Mn6SiC2F6 (space group P-31m, No. 162) was studied in rev-vdW-DF2, where its net magnetization equals 1.2 μ_B/atom.
PbMoF6 (space group R-3m) was studied in PBEsol+SOC, where its net magnetization equals 0.2 μ_B/atom.
Fe2Pd3Ni3 (space group Pmmm, No. 47) was studied in DFT-LDA, where its net magnetization equals 1.1 μ_B/atom.
Within HSE06 hybrid DFT, Zr2FeIr2CoAl2 (space group P-4m2, No. 115) ([001] axis strained uniaxially by +1%) is found to have a net magnetization of 0.1 μ_B/atom.
MoPt3 (space group Pm-3m) (-0.75% biaxial strain in the (001) plane) was studied in PBEsol+SOC, where its net magnetization equals 0.4 μ_B/atom.
Within HSE06 hybrid DFT, Mn2CoS2O4 (space group Cm) (+0.8% uniaxial strain along [010]) is found to have a net magnetization of 0.6 μ_B/atom.
Within LAK, TaVSi6C8 (space group Pm, No. 6) is found to have a net magnetization of 0.1 μ_B/atom.
Mn4FeRu3Ni4Ga4 (space group P-43m, No. 215) ([111] axis strained uniaxially by +1.5%) was studied in AM05, where its net magnetization equals 1.0 μ_B/atom.
Within GGA-PBEsol, Tl2RhF6 (space group Fm-3m, No. 225) ([110] axis strained uniaxially by -1%) is found to have a net magnetization of 0.1 μ_B/atom.
Fe6AlSn (space group P4/mmm, No. 123) was studied in GGA-PBEsol, where its net magnetization equals 1.5 μ_B/atom.
Cr5Mo4Fe (space group P4/mmm) was studied in GGA-PBEsol, where its net magnetization equals 0.2 μ_B/atom.
Within TM, NbVO4 (space group Pmn2_1, No. 31) is found to have a net magnetization of 0.3 μ_B/atom.